HSE06 ΔSCF on r2SCAN geometries predicts that an O atom (neighbours Ga at 1.82 Å (which has 4 O), In at 2.10 Å (5 O), In at 2.25 Å (6 O); 2.72 Å from the defect) at interstitial H (charge -1; as H on metal; nearest metals In at 1.8 Å, In at 1.9 Å, In at 2.6 Å, Zn at 3.2 Å and In at 3.6 Å) in amorphous InGaZnO₄ cooled from the melt at 270 K/ps (remark: not checked against measurements; a learned potential made the glass; usually not the lowest form at this charge; without the cell's charged background, about 0.2 eV higher per unit of positive charge) has an O 1s BE shift vs. mean O BE of the defect-free film of -0.03 eV.
PBEsol ΔSCF on r2SCAN geometries gives As on Si's site next to Ge on Si's site in alpha-quartz SiO2 (P3221) (charge -1, atom: O with 1 Ge at 1.72 Å and 1 As at 1.82 Å, 1.7 Å from the defect) (remark: such values missed their lab check) an O 1s binding energy shift with respect to the pristine bulk of -2.00 eV.